Ta2VN3 (space group P-6, hexagonal) | SCAN (remark: doubtful: it includes the strain energy of another functional's geometry) | E_f: -1.23 eV/atom
Mg2ZnO3 (space group P3m1), -2.4% biaxial strain in the (0001) plane, other dimensions held | DFT (r2SCAN) | directional harmonic mean hole mass ⟨1/mh*⟩⁻¹: 1.105 mₑ | energy difference ΔE with respect to the unstrained lattice: 14.80 meV per atom | average in-plane normal stress (+ tensile, − compressive): -8.584 GPa
Ge2Pb3C3Sn2 (space group P3m1) | DFT (PBE) | E_f: 0.87 eV/atom
InBiOTe (space group P4/nmm, tetragonal) | DFT (PBEsol) | average volume per atom: 23.4 A^3/atom
AuAgSn3 (space group C2, monoclinic), +4.5% strain along the [100] axis, no transverse cell relaxation | DFT (PBEsol) (remark: doubtful) | energy difference ΔE with respect to the unstrained lattice: 11.84 meV per atom
rhombohedral KAsF6 | DFT (PBE) | static dielectric constant κ: 6.7
CdCu3O4 (space group Pm) | DFT (PBEsol) | Fermi-level density of states: 0.602 states/eV per atom
GeSiN2O (space group Cm, monoclinic), -2.25% biaxial strain parallel to (100) | DFT (r2SCAN) | computed bandgap: 4.49 eV